## monoclinic SnPdS2Te (#12)
OFR2 results
electron band mass: 0.31 m0

## Cs3TaSe4 (I-42m), at 1.5 GPa
GGA-PBEsol results
electron band mass: 0.80 m0

## rhombohedral Ba2KO6I (#148)
revTPSS results
electron band mass: 0.55 m0

## monoclinic ordered As2Te1.5S1.5 (#8), biaxial ε_∥ = -1.2%, (001) plane
r2SCAN+D3(BJ) results
electron band mass: 0.26 m0

## tetragonal HfAl2BaO6 (#123)
TASK results
electron band mass: 0.64 m0

## corundum-type Mg4Ta2O9 (P-3c1), -0.75% biaxial strain in the (0001) plane
r2SCAN meta-GGA results
electron band mass: 1.41 m0

## monoclinic C2H8CdN2O4Te2 (#14), pressure: 8 GPa
r2SCAN+rVV10 results
electron band mass: 1.16 m0

## cubic aluminum nitride (#225), ε_[001] = +1.5%, uniaxial
HSE06 hybrid DFT results
electron band mass: 0.38 m0

## orthorhombic germanium monosulfide, +3.6% shear deformation between [010] and [001]
rev-vdW-DF2 results
electron band mass: 0.26 m0

## anatase (titanium dioxide), +3.38% shear deformation between [001] and [100]
optB88-vdW results
electron band mass: 0.60 m0
lab value: unstrained TiO2 (anatase, I41/amd): electron mass = 1 m_e (smallest effective mass, slightly oxygen-deficient)

## rhombohedral Al2Mg3O6 (#160)
GGA-PBEsol results
electron band mass: 0.34 m0

## ordered MoSSe0.5Te0.5, ultrathin sheet, in-plane ε_xx = ε_yy = +2.4%
HSE12s results
electron band mass: 0.39 m0

## tetragonal GaCuSiTe4 (#82), using the CuInSiTe4 cell parameters
GGA-PBEsol results
remark: doubtful
electron band mass: 0.22 m0

## CsAcSe2 (P63/mmc)
r2SCAN meta-GGA results
electron band mass: 0.55 m0

## monoclinic Lu2YFr3S6 (#12), pressure: 2 GPa
HSE06 hybrid DFT results
remark: doubtful
electron band mass: 0.41 m0

## monoclinic C18H8N4O2 (#12), ε_[100] = -1%, uniaxial
r2SCAN+D3(BJ) results
remark: doubtful
electron band mass: 1.46 m0

## hexagonal GaTlSeTe (#187)
HSE06+D3(BJ) results
remark: doubtful: the gap is so narrow that the bands may be inverted
electron band mass: 0.05 m0

## trigonal MgCa2O3 (#164)
HSE06 hybrid DFT results
electron band mass: 0.65 m0

## monoclinic Ga5InP2As4 (#6), biaxial ε_∥ = +1.2%, (001) plane
r2SCAN meta-GGA results
electron band mass: 0.06 m0

## orthorhombic C2N2S2Se (#62), pressure: 1 GPa
N12 results
electron band mass: 0.77 m0

## ScNbO4 (Cmmm), +1.6% uniaxial strain along [100]
HLE16 results
electron band mass: 0.92 m0

## cubic yttrium pyrosilicate (#227), ε_[110] = +0.5%, uniaxial
GGA-PBEsol results
remark: doubtful
electron band mass: 1.23 m0

## tetragonal Bi2NiRuTi2 (#122)
r2SCAN+SOC results
electron band mass: 0.97 m0

## cubic carbon diselenide (#205)
rVV10 results
electron band mass: 1.66 m0